Calculated properties

rev-vdW-DF2//r²SCAN+rVV10 run on clean copper (100) surface, reaction [C4H9S]* + HfCl4 → Cl* + [C4H9S]HfCl3 at a full inhibitor layer of butanethiol (bound by BuSH → C4H9S* + ½ H2; 5.9 per nm²), less one molecule per cell,, 1.01 nm² periodic slab model (remark: not checked against measurements; the reference layer relaxed to a lower form) finished: reaction energy with the products still adsorbed, referenced to the separated reactants = 0.00 eV, overall reaction energy, separated reactants to separated products = 0.61 eV
transition-state theory on optB88-vdW//r²SCAN+rVV10 run on β-Si3N4(0001) with 6.0 Cl and 6.0 NH per nm², RuO4 adsorbed, 1.50 nm² cell, gas at 10 Pa (remark: not checked against measurements) finished: log10 of the equilibrium site occupancy (fraction of sites) by the intact molecule at 250 °C, neglecting reactions = -8.7
transition-state theory on HSE06-D3(BJ)//r²SCAN+rVV10 run on amorphous HfO2 surface with an OH density of 6.7 nm⁻², reaction O-H* + Hf(NO3)4 → O-Hf(NO3)3* + HNO3 at a full inhibitor layer of acetic acid (bound by AcOH + OH* → C2H3O2* + H2O; 6.7 per nm²), less one molecule per cell,, cell footprint 1.19 nm², gas pressure set to 10 Pa (remark: not checked against measurements; a surface atom is drawn up, over an unknown barrier; from a constrained structure, not a true saddle; one patch of a glass that a learned potential made; with estimated vibrations) finished: k_B T² d ln k/dT for the reaction from the adsorbed state at 250 °C = 1.43 eV, log10 of the rate constant from the adsorbed state in s⁻¹ at 250 °C = -0.6, log k_b (base 10, backward reaction, s⁻¹) at 250 °C = 8.5, log10 of the fraction of impinging molecules that react at 250 °C = -7.4
r²SCAN+rVV10 run on amorphous TiO2 with 4.1 OH per nm², carrying the product of O-H* + Ru(acac)3 → O-Ru(acac)2* + Hacac, reaction Ru(acac)2* + H2 → RuH(acac)* + Hacac, 1.46 nm² cell (remark: one patch of a glass that a learned potential made; the precursor's own reaction is doubtful) finished: d_Ru-H (new bond, product state) = 1.55 Å
transition-state theory on rev-vdW-DF2//r²SCAN+rVV10 run on clean molybdenum (110) surface, reaction MoCl5 → MoCl4* + Cl* at a full inhibitor layer of butyltrihydroxysilane (bound by Si(nBu)(OH)3 → SiC4H11O3* + ½ H2; 5.2 per nm²), less one molecule per cell,, cell footprint 1.54 nm², gas pressure set to 10 Pa (remark: not checked against measurements; each molecule is taken to wait as the bound ion; from a constrained structure, not a true saddle; the adsorbed precursor is ionized, so this holds only at about one per cell; the product can fall back, so it assumes a further step that takes 1 s; the reference layer relaxed to a lower form; the top is only an upper limit; the top may be a constrained point on the way into the layer; with estimated vibrations) finished: log10 of the net rate per site in s⁻¹ at 250 °C, ignoring competing reactions = -6.2, log10 of the net rate per site in s⁻¹ at 400 °C, ignoring competing reactions = -7.7, log10 of the net rate per site in s⁻¹ at 550 °C, ignoring competing reactions = -8.9
transition-state theory on HSE06-D3(BJ)//r²SCAN+rVV10 run on methylated amorphous SiO2 with 2.8 × 10¹⁴ Si-CH3/cm² and 1.4 × 10¹⁴ OH/cm² (SiOCH model), bis(ethylcyclopentadienyl)ruthenium adsorbed on a full inhibitor layer of (3-aminopropyl)triethoxysilane (bound by APTES + H* → SiC7H18NO2* + C2H6O; 0.7 per nm²), cell footprint 1.45 nm², gas pressure set to 10 Pa (remark: not checked against measurements; one patch of a glass that a learned potential made; the slab may have a lower form; with estimated vibrations) finished: log10 of the equilibrium site occupancy (fraction of sites) by the intact molecule at 250 °C, neglecting reactions = -6.3
r²SCAN+rVV10 run on clean ruthenium (10-10) surface, MoO2Cl2 adsorbed on a full inhibitor layer of aniline (bound by aniline → C6H6N* + ½ H2; 3.3 per nm²), 0.92 nm² periodic slab model (remark: not checked against measurements; r2SCAN+rVV10's magnetism here may be an artefact; the inhibitors move aside, over an unknown barrier) finished: molecular adsorption energy (negative if bound) = -1.12 eV
HSE06-D3(BJ)//r²SCAN+rVV10 run on a-WO3 surface (4.1 OH nm⁻²) representing the native oxide of tungsten, reaction O-[C6H11]* + HfCl4 → O-HfCl3* + [C6H11]Cl at a full inhibitor layer of 3-hexyne (bound by hexyne + H* → C6H11*; 2.7 per nm²), 1.46 nm² periodic slab model (remark: not checked against measurements; from a constrained structure, not a true saddle; one patch of a glass that a learned potential made) finished: apparent activation energy relative to the separated reactants = 1.47 eV, E_a from the adsorbed state = 2.04 eV